Calculated properties

Crystal; System; Functional; Remark; Result
OH-terminated α-cristobalite SiO2(101) bearing 4.9 single Si–OH groups per square nanometer; N atom (bonded to 2 C and Al) of intact adsorbed Al(NMe2)3, coverage 0.61 per nm²; r2SCAN ΔSCF on r2SCAN+rVV10 geometries; "not checked against measurements; at best metastable, as a reacted form is lower"; "N 1s XPS chemical shift from N bound to 2 C and one Al in gas-phase Al[N(CH3)2]3 -0.20 eV; initial-state part of the N 1s shift (relative to N bonded to 2 C and Al in gaseous Al(NMe2)3) 0.28 eV; final-state (screening) part of the N 1s shift (relative to N bonded to 2 C and Al in gaseous Al(NMe2)3) -0.48 eV"
β-silicon nitride; N_Si, charge -1, atom: N with 2 N at 1.34 to 1.37 Å, part of the defect; r2SCAN ΔSCF; "such values missed their lab check; less sure, as charge may have moved towards the hole"; "ΔE_B(N 1s) relative to the perfect-crystal N site average 2.56 eV; ΔE_B(N 1s) due to final-state effects (vs. site-averaged N in the pristine host) -1.15 eV"
a-HfO2 functionalized with OH at 6.7 groups/nm²; "N atom (bonded to 2 C and Zr; one of 2 alike) of intact adsorbed Zr(NMe2)4, coverage 0.84 per nm²"; r2SCAN ΔSCF on r2SCAN+rVV10 geometries; "not checked against measurements; one small patch, and a learned potential made the glass; at best metastable, as a reacted form is lower; a bond of the surface opens"; "N 1s core-electron binding energy shift (ΔCEBE) from N attached to 2 C and one Zr in gaseous Zr(N(CH3)2)4 -0.70 eV; initial-state N 1s binding-energy shift vs. N bound to 2 C and Zr in Zr(NMe2)4(g) 0.05 eV; final-state (screening) part of the N 1s shift (relative to N bonded to 2 C and Zr in gaseous Zr(NMe2)4) -0.75 eV"